r2SCAN+rVV10 gives CHF3 adsorbed on amorphous Al2O3 with 7.2 F per nm² (coverage 0.90 per nm², intact) (remark: one small patch, and a learned potential made the glass; the surface is metastable, as it has a lower form) a shortest F-Al bond length between adsorbate and surface of 2.02 Å, a largest C-F bond length change upon adsorption of 0.108 Å and a largest C-H bond length change upon adsorption of 0.001 Å. vdW-DF2 gives XeF2 on the bare RuAl(110) surface (coverage 1.00 per nm², reacted: split into Xe (on Ru), F (on Al) and F (on Al and Ru), 2 Xe-F bonds opened) a shortest F-Al bond length between adsorbate and surface of 1.76 Å.